Simulation summary

Compound, Space group, System, Method, Remark, Result
NH₂NH* → NH₂N* + H* on Ru(101̄5), -, -, harmonic transition-state theory on r2SCAN+rVV10//rev-vdW-DF2, the same calculation in rev-vdW-DF2 missed its lab check on barriers, "log10 of the forward rate constant in s⁻¹ (200 °C) 3.2; log10 of the forward rate constant in s⁻¹ (300 °C) 5.2; log10 of the forward rate constant in s⁻¹ (400 °C) 6.6; log10 of the backward rate constant in s⁻¹ (300 °C, per site at unit coverages) 1.7"
"Sc-doped wurtzite GaN with Sc on 41.7% of cation sites, confined to alternate (0001) planes", -, "stress-free, Ga28Sc20N48 cell", r²SCAN, not checked against measurements, longitudinal sound speed along c at open circuit 7.21 km/s
beta-silicon nitride, "P6₃/m, #176", "Si_N–Hᵢ, charge +1, spin 1/2, on the N site with 3 Si at a mean 1.74 Å, about Cs symmetry, nucleus: Si with 4 N at 1.70 to 1.83 Å, 4.62 Å from the atom with the most spin", HSE, this charge is never the stable one; the isotropic part lacks core polarization, isotropic ²⁹Si hyperfine coupling a -20.7 MHz; axial ²⁹Si hyperfine coupling b (A∥ = a + 2b) -1.67 MHz
gas-phase reaction Mo(CO)5 + cyclo[NHSiH2NHSiH2] → MoH(cyclo[NSiH2NHSiH2])(CO)5, -, second reactant: a molecular model of a silazane ring of two Si; surface modeled: silicon nitride, PW6B95-D3(BJ)//ωB97X-D3(BJ), not checked against measurements; a structure keeps a stray imaginary mode, "activation enthalpy at 298 K (from separated reactants, singlet path) 90.9 kJ/mol"